DFT results

PET-OMat-S (machine-learned potential) run on AlNb2 [I4/mmm, #139] finished: Voigt–Reuss–Hill shear modulus = 59.95 GPa, Hill-averaged Young's modulus = 158.4 GPa, C11 = 209.9 GPa, C12 = 149.9 GPa, C13 = 98.53 GPa, C33 = 220.3 GPa
MACE-MPA-0 (machine-learned potential) run on Ta2FeGaO8 [Cm, #8] finished: Voigt–Reuss–Hill shear modulus = 59.89 GPa, Hill-averaged Young's modulus = 160.2 GPa, polycrystalline Poisson's ratio ν (Hill average) = 0.338, polycrystalline longitudinal elastic wave velocity v_l = 6.129 km/s, polycrystalline transverse sound velocity = 3.033 km/s, Debye temperature derived from elastic moduli = 430.2 K
SevenNet-l3i5 (machine-learned potential) run on HgCu2SiSeS2Te [Cm, #8] finished: Voigt–Reuss–Hill shear modulus = 18.31 GPa, Hill-averaged Young's modulus = 49.44 GPa, polycrystalline Poisson's ratio ν (Hill average) = 0.350, polycrystalline longitudinal elastic wave velocity v_l = 3.736 km/s, polycrystalline transverse sound velocity = 1.793 km/s, Debye temperature derived from elastic moduli = 211.6 K
MACE-MPA-0 (machine-learned potential) run on ordered Sn0.1Ge0.3Si0.6 [Imm2, #44] finished: Voigt–Reuss–Hill shear modulus = 34.10 GPa, Hill-averaged Young's modulus = 88.29 GPa, polycrystalline Poisson's ratio ν (Hill average) = 0.295, Vickers hardness predicted by an empirical model = 5.149 GPa, polycrystalline longitudinal elastic wave velocity v_l = 5.601 km/s, polycrystalline transverse sound velocity = 3.022 km/s
PET-OMat-S (machine-learned potential) run on Ga3Co4Mo [P4/mmm, #123] finished: Voigt–Reuss–Hill shear modulus = 84.40 GPa, Hill-averaged Young's modulus = 220.6 GPa, C11 = 291.2 GPa, C12 = 119.1 GPa, C13 = 164.8 GPa, C33 = 232.0 GPa
MACE-MPA-0 (machine-learned potential) run on Cu4Ga3Sn3 [P3m1] finished: Voigt–Reuss–Hill shear modulus = 21.10 GPa, Hill-averaged Young's modulus = 57.07 GPa, C11 = 87.99 GPa, C12 = 54.91 GPa, C13 = 48.62 GPa, C33 = 100.3 GPa
PET-OMAD-S (machine-learned potential) run on Ti2RuRh5 [I4/mmm] finished: Voigt–Reuss–Hill shear modulus = 127.3 GPa, Hill-averaged Young's modulus = 324.2 GPa, C11 = 439.8 GPa, C12 = 94.57 GPa, C13 = 180.2 GPa, C33 = 354.1 GPa
PET-OMat-S (machine-learned potential) run on Ga2Al4NiY [R-3m, #166] finished: Voigt–Reuss–Hill shear modulus = 31.13 GPa, Hill-averaged Young's modulus = 82.08 GPa, C11 = 122.8 GPa, C12 = 56.58 GPa, C13 = 53.56 GPa, C33 = 106.2 GPa
PET-OMAD-S (machine-learned potential) run on RuAlTa [Pmma, #51] finished: Voigt–Reuss–Hill shear modulus = 84.26 GPa, Hill-averaged Young's modulus = 220.4 GPa, polycrystalline Poisson's ratio ν (Hill average) = 0.308, polycrystalline longitudinal elastic wave velocity v_l = 5.208 km/s, polycrystalline transverse sound velocity = 2.744 km/s, Debye temperature derived from elastic moduli = 368.1 K
PET-MAD-S 1.6 (machine-learned potential) run on HgCu2GeSe3Te [Cm, #8] finished: Voigt–Reuss–Hill shear modulus = 21.54 GPa, Hill-averaged Young's modulus = 57.33 GPa, polycrystalline Poisson's ratio ν (Hill average) = 0.331, polycrystalline longitudinal elastic wave velocity v_l = 3.631 km/s, polycrystalline transverse sound velocity = 1.826 km/s, Debye temperature derived from elastic moduli = 209.7 K
PET-OMat-S (machine-learned potential) run on Co3Al3Si [R-3m] finished: Voigt–Reuss–Hill shear modulus = 86.22 GPa, Hill-averaged Young's modulus = 219.2 GPa, C11 = 299.7 GPa, C12 = 111.8 GPa, C13 = 79.78 GPa, C33 = 296.2 GPa
MACE-MPA-0 (machine-learned potential) run on SrNi2SiGe [I4mm] finished: Voigt–Reuss–Hill shear modulus = 40.47 GPa, Hill-averaged Young's modulus = 99.73 GPa, C11 = 143.9 GPa, C12 = 15.13 GPa, C13 = 41.61 GPa, C33 = 81.99 GPa
PET-OMat-S (machine-learned potential) run on Sn4Pt [P3121, #152] finished: Voigt–Reuss–Hill shear modulus = 19.55 GPa, Hill-averaged Young's modulus = 52.89 GPa, C11 = 81.50 GPa, C12 = 49.36 GPa, C13 = 46.05 GPa, C33 = 92.39 GPa
PBEsol run on SrMg2P2O8 [P-3] finished: Voigt–Reuss–Hill shear modulus = 27.73 GPa, Hill-averaged Young's modulus = 74.61 GPa, C11 = 122.3 GPa, C12 = 60.00 GPa, C13 = 60.30 GPa
MACE-MPA-0 (machine-learned potential) run on Ni5Co2SiGe3 [P3m1] finished: Voigt–Reuss–Hill shear modulus = 39.79 GPa, Hill-averaged Young's modulus = 110.3 GPa, C11 = 263.5 GPa, C12 = 172.6 GPa, C13 = 98.59 GPa, C33 = 220.0 GPa
PET-MAD-S 1.6 (machine-learned potential) run on BaCuTe2 [P4/nmm] finished: Voigt–Reuss–Hill shear modulus = 12.35 GPa, Hill-averaged Young's modulus = 33.49 GPa, C11 = 52.84 GPa, C12 = 43.58 GPa, C13 = 23.63 GPa, C33 = 63.26 GPa
r2SCAN run on CdSr3O4 [Pm-3m, #221] finished: Voigt–Reuss–Hill shear modulus = 60.36 GPa, Hill-averaged Young's modulus = 151.1 GPa, C11 = 195.8 GPa, C12 = 54.22 GPa, C44 = 54.24 GPa
PET-OMAD-S (machine-learned potential) run on spinel MoLi2O4 finished: Voigt–Reuss–Hill shear modulus = 44.53 GPa, Hill-averaged Young's modulus = 112.7 GPa, C11 = 119.5 GPa, C12 = 60.18 GPa, C44 = 58.50 GPa, polycrystalline Poisson's ratio ν (Hill average) = 0.265
PET-OMat-S (machine-learned potential) run on Co6Hf4InMg3 [Pm, #6] finished: Voigt–Reuss–Hill shear modulus = 42.70 GPa, Hill-averaged Young's modulus = 113.5 GPa, polycrystalline Poisson's ratio ν (Hill average) = 0.329, polycrystalline longitudinal elastic wave velocity v_l = 4.294 km/s, polycrystalline transverse sound velocity = 2.168 km/s, Debye temperature derived from elastic moduli = 284.9 K
PBEsol run on NbKS3 [Amm2, #38] finished: Voigt–Reuss–Hill shear modulus = 18.69 GPa, Hill-averaged Young's modulus = 49.39 GPa, polycrystalline Poisson's ratio ν (Hill average) = 0.322, polycrystalline longitudinal elastic wave velocity v_l = 4.665 km/s, polycrystalline transverse sound velocity = 2.393 km/s, Debye temperature derived from elastic moduli = 279.7 K
MACE-MPA-0+D3(BJ) (machine-learned potential) run on In2BaO4 [R-3m, #166] finished: Voigt–Reuss–Hill shear modulus = 18.02 GPa, Hill-averaged Young's modulus = 50.24 GPa, C11 = 85.92 GPa, C12 = 69.39 GPa, C13 = 65.33 GPa, C33 = 160.9 GPa
EAM (force field) run on NiAg4Al5 [P3m1] (remark: doubtful: it relaxed to a cell whose proportions differ from the given one's by over 8%) finished: Voigt–Reuss–Hill shear modulus = 30.24 GPa, Hill-averaged Young's modulus = 82.10 GPa, C11 = 153.7 GPa, C12 = 84.99 GPa, C13 = 61.34 GPa, C33 = 145.4 GPa
MACE-MPA-0 (machine-learned potential) run on LaCo2Zn2 [I4/mmm] finished: Voigt–Reuss–Hill shear modulus = 28.33 GPa, Hill-averaged Young's modulus = 76.53 GPa, C11 = 125.9 GPa, C12 = 44.98 GPa, C13 = 76.02 GPa, C33 = 136.6 GPa
rVV10 run on GaOBr [Pmmn] finished: Voigt–Reuss–Hill shear modulus = 25.18 GPa, Hill-averaged Young's modulus = 63.83 GPa, polycrystalline Poisson's ratio ν (Hill average) = 0.267